DFT results

CsCl-type RuSi [Pm3̄m] (-3.6% uniaxial strain along [111]) was studied in WC, where its density of states N(E) averaged over approximately E_F ± 0.2 eV equals 0.095 states/eV per atom. Within DFT (LDA), Y4Ge2N [I4/mmm] (remark: doubtful: it includes the strain energy of another functional's geometry) is found to have a formation energy of -1.2 eV atom⁻¹. ordered Sr₀.₅Ca₀.₅SbO₂Cl [Amm2] was studied in optB86b-vdW, where its formation energy equals -2.3 eV atom⁻¹. Within AK13, CdMg3SeTe3 [P3m1] is found to have an effective mass of electrons of 0.33 m0. Within PET-OMat-S (machine-learned potential), Ru₂WGe [P4/mmm] is found to have a compression modulus of 248 GPa. Co₄YMg [F4̄3m] was studied in DFT (PBEsol) (remark: without LO-TO splitting), where its highest phonon wavenumber at q = 0 (without LO–TO splitting) equals 297 1/cm. Within vdW-DF3-opt2, CdPtMg₂Sr [I4mm] (remark: doubtful: it includes the strain energy of another functional's geometry) is found to have a formation energy of -0.5 eV atom⁻¹. Within r2SCAN+D4, CuPt-ordered GaAs₀.₅Sb₀.₅ is found to have a density of states N(E) averaged over approximately E_F ± 0.2 eV of 0.016 states/eV per atom. TaMnRh2 [P4/mmm] was studied in hybrid DFT (HSE06) (remark: doubtful: it relaxed to a cell whose proportions differ from the given one's by over 8%), where its transverse wave speed c_T in a polycrystalline solid equals 2.776 km s⁻¹ and its Debye temperature from elastic wave velocities equals 376.0 K. Within PET-OMat-S (machine-learned potential), InCu₅P [P4/mmm] is found to have a lowest zone-center optical phonon frequency (negative if imaginary) of 83.73 1/cm. Within PET-MAD-S 1.6 (machine-learned potential), PtAg₃ [I4/mmm] is found to have a formation energy of 0.0 eV atom⁻¹. TiIrGe [P-6m2] (-0.75% uniaxial strain along [0001]) was studied in DFT (PBEsol), where its density of states N(E) averaged over approximately E_F ± 0.2 eV equals 0.630 states/eV per atom, its mean magnitude of the group velocity on the Fermi surface equals 4.464 10⁵ m/s, its strain energy E_s equals 0.841 meV/atom and its uniaxial stress (tension positive) equals -2.719 GPa.